Simulation summary

formula, symmetry, functional, remark, elastic modulus C11 [GPa], elastic modulus C12 [GPa], elastic modulus C13 [GPa], elastic modulus C33 [GPa], elastic modulus C44 [GPa]
Mo3Al2, P4/mbm, PBEsol, doubtful: the cell is unstable against strain in DFT, 204.3, 269.8, 143.7, 301.3, 130.7